DFT results

formula	case	method	remark	initial-state O 1s binding-energy shift (relative to its element's mean in the defect-free film) [eV]	initial-state O 1s binding-energy shift (relative to the same atom without the defect) [eV]
amorphous InGaZnO₄ with a low mass density of 5.53 g cm⁻³	O atom (of a hydroxyl; neighbours In at 2.15 Å (which has 6 O), In at 2.19 Å (6 O), In at 2.48 Å (6 O); H at 0.964 Å; 0.96 Å from the defect) at interstitial H (charge +1; as a hydroxyl; nearest metals In at 2.6 Å, Zn at 2.7 Å, In at 2.8 Å, Ga at 3.0 Å and In at 3.1 Å)	r2SCAN meta-GGA	not checked against measurements; a learned potential made the glass; without the cell's charged background, about 0.2 eV higher per unit of positive charge; with the core hole its sign may differ	0.82	1.59